Si-Si bond cleavage in SiH2(OH)-SiH(SiH3)2 (a cluster model of silicon) by HF2⁻ in aqueous solution (plus 3 explicit H2O, etchant conc. 1 M, proceeding associatively) was studied in r²SCAN-D4/SMD//B3LYP-D4 (remark: this method missed its lab check), where its Gibbs energy barrier at 25 °C (largest rise from the reactants or any minimum reached first) equals 45.7 kJ/mol and its log10 of the Eyring rate per bond in s⁻¹ (25 °C, 1 mol/L of etchant) equals 4.8.
neutral In–P bond hydrolysis in In(OH)2(H2O)–PH2 (InP cluster model) in water (hydrolysis in pure water, 4 additional explicit water molecules) was studied in LC-ωPBE-D3(BJ)/SMD//B3LYP-D4 (remark: this method missed its lab check; rough, as its top isn't a saddle; the metal has fewer neighbors than in many solids, so may react far more easily than its film; the metal may hold too few waters; ωB97M-V's barriers on metals are below measured ones), where its Gibbs energy barrier at 25 °C (largest rise from the reactants or any minimum reached first) equals 103.6 kJ/mol and its log10 of the Eyring rate per bond in s⁻¹ (25 °C, in pure water) equals -5.4.
the aqueous reaction Si(NH2)2(OH)-N(SiH3)2 + F⁻ (Si–N cleavage, SiN_x cluster model) (plus 3 explicit H2O, etchant conc. 1 M, proceeding associatively) was studied in LC-ωPBE-D3(BJ)/SMD//B3LYP-D4 (remark: this method missed its lab check; ωB97M-V's Si-N barriers are far below those from measured etch rates), where its Gibbs energy barrier at 25 °C (largest rise from the reactants or any minimum reached first) equals 98.9 kJ/mol and its log10 of the Eyring rate per bond in s⁻¹ (25 °C, 1 mol/L of etchant) equals -4.5.
the aqueous cleavage of the Si-O bond of Si(CH3)3-OSi(OH)3 (a cluster model of a silylated oxide or low-k film) by acid hydrolysis with H3O⁺ (3 further explicit waters, etchant at 1 mol/L, direct path with no adduct) was studied in PBE0-D3(BJ)/SMD//B3LYP-D4 (remark: this method missed its lab check; probably too high, as the hydronium must stay beside the bond), where its Gibbs energy barrier at 25 °C (largest rise from the reactants or any minimum reached first) equals 99.1 kJ/mol and its log10 of the Eyring rate per bond in s⁻¹ (25 °C, 1 mol/L of etchant) equals -4.6.
Within PBE0-D3(BJ)/SMD//B3LYP-D4, the Si(NH2)2F-NHSiH3 + H3O⁺ acid hydrolysis reaction in water (Si–N cleavage, silicon nitride cluster model) (1 further explicit water, etchant at 1 mol/L, associative path) (remark: this method missed its lab check; probably overstates the barrier, as another protonated group would leave first; with so few waters the separated reactants lie too high, so the etchant seems too reactive; ωB97M-V's Si-N barriers are far below those from measured etch rates) is found to have a Gibbs energy barrier at 25 °C (largest rise from the reactants or any minimum reached first) of 71.4 kJ/mol and a log10 of the Eyring rate per bond in s⁻¹ (25 °C, 1 mol/L of etchant) of 0.3.
the aqueous cleavage of the Ge-H bond of Ge(GeH3)2(OH)-H (a cluster model of germanium) by F⁻ (3 further explicit waters, etchant at 1 mol/L, a second alternative to the lowest path found, direct path with no adduct) was studied in r²SCAN-D4/SMD//B3LYP-D4 (remark: this method missed its lab check; ωB97M-V's barriers for Ge and SiGe are far above those from measured etch rates), where its Gibbs energy barrier at 25 °C (largest rise from the reactants or any minimum reached first) equals 127.5 kJ/mol.
the aqueous Hf(OH)2F-OHf(OH)3 + OH⁻ reaction (Hf–O cleavage, HfO2 cluster model) (with 3 extra water molecules treated explicitly, 1 mol L⁻¹ etchant, via hydrolysis) was studied in r²SCAN-D4/SMD//B3LYP-D4 (remark: this method missed its lab check; the metal has fewer neighbors than in many solids, so may react far more easily than its film; the metal may hold too few waters; ωB97M-V's barriers on metals are below measured ones; forms with a further bridge, which can be much lower, were left out), where its Gibbs energy barrier at 25 °C (largest rise from the reactants or any minimum reached first) equals 51.6 kJ/mol and its log10 of the Eyring rate per bond in s⁻¹ (25 °C, 1 mol/L of etchant) equals 3.7.
Within r²SCAN-D4/SMD//B3LYP-D4, aqueous Si-C bond breaking with water as the reactant (SiF3-CH2SiH3 cluster for SiC or SiCO) (microsolvated by 3 additional waters, in pure water, associative channel, not the lowest located) (remark: this method missed its lab check) is found to have a Gibbs energy barrier at 25 °C (largest rise from the reactants or any minimum reached first) of 133.7 kJ/mol.
the Zr–O bond-breaking reaction of Zr(OH)3-OZr(OH)3 (ZrO2 cluster model) in water with NH2OH as the O-nucleophile (3 extra explicit H2O, [etchant] = 1 M, direct route, no adduct) was studied in PBE0-D3(BJ)/SMD//B3LYP-D4 (remark: this method missed its lab check; the metal has fewer neighbors than in many solids, so may react far more easily than its film; the metal may hold too few waters; ωB97M-V's barriers on metals are below measured ones; forms with a further bridge, which can be much lower, were left out), where its Gibbs energy barrier at 25 °C (largest rise from the reactants or any minimum reached first) equals 45.2 kJ/mol and its log10 of the Eyring rate per bond in s⁻¹ (25 °C, 1 mol/L of etchant) equals 4.9.
Within r²SCAN-D4/SMD//B3LYP-D4, the aqueous cleavage of the Si-N bond of Si(NHSiH3)(NH2)2-NH2 (a cluster model of silicon nitride) by acid hydrolysis with H3O⁺ (3 further explicit waters, etchant at 1 mol/L, associative path) (remark: this method missed its lab check; ωB97M-V's Si-N barriers are far below those from measured etch rates) is found to have a Gibbs energy barrier at 25 °C (largest rise from the reactants or any minimum reached first) of 28.9 kJ/mol and a log10 of the Eyring rate per bond in s⁻¹ (25 °C, 1 mol/L of etchant) of 7.7.
HF attack on cluster-modeled low-k organosilicate (Si(CH3)2(OH)-CH3) in water with Si-C bond rupture (1 M etchant, +3 explicit H2O, dissociative route) was studied in r²SCAN-D4/SMD//B3LYP-D4 (remark: this method missed its lab check), where its Gibbs energy barrier at 25 °C (largest rise from the reactants or any minimum reached first) equals 143.1 kJ/mol and its log10 of the Eyring rate per bond in s⁻¹ (25 °C, 1 mol/L of etchant) equals -12.3.
Si–N bond cleavage in the silicon nitride cluster model Si(NH2)2(OH)-NHSiH3 by two HF molecules in aqueous solution (3 extra explicit H2O, [preassociated etchant] = 1 M, associative alternative to the lowest-energy path found) was studied in r²SCAN-D4/SMD//B3LYP-D4 (remark: this method missed its lab check; ωB97M-V's Si-N barriers are far below those from measured etch rates), where its Gibbs energy barrier at 25 °C (largest rise from the reactants or any minimum reached first) equals 52.7 kJ/mol.